Computed values

Formula	Space group	Case	Theory	Remark	Result
ScGa	Pnma	on the lattice of ScSi	r2SCAN meta-GGA	-	average nearest-neighbor distance 2.601 Å; mean distance d_avg of the 2 nearest atoms from the Ga site 2.446 Å
Ir6TiHf2Sc3	Cmmm, no. 65	-	BEEF-vdW	-	volume 17.0 Å3/atom
Sn8Ru	P-62m, no. 189	-	SG4	-	calculated VBM–CBM gap 0.00 eV
RuF2Br2	Cmmm, no. 65	-	HSE06 hybrid DFT	not the ground state	calculated VBM–CBM gap 1.96 eV
AlZn3ScO6	R3m, no. 160	at 3 GPa	GGA-PBEsol	-	CBM effective mass 0.33 m0
AgPt4Eu	F-43m, no. 216	-	HSE06 hybrid DFT	not the ground state	calculated VBM–CBM gap 0.00 eV
Co2PtCu	Pmmm	-	EAM (force field)	-	lowest q = 0 optical phonon frequency ν_opt (minus sign if imaginary) 87.39 cm^-1
strontium cobalt tungstate	Fm-3m, no. 225	+1.6% biaxial strain in the (001) plane	PET-OMat-S (machine-learned potential)	-	E(ε) − E(0) 3.924 meV per atom; mean biaxial stress (tension positive) 3.059 GPa